First-principles data

PET-OMat-S (machine-learned potential) predicts that RuCuAl4 [I422] has a volume of 16 Å³/atom.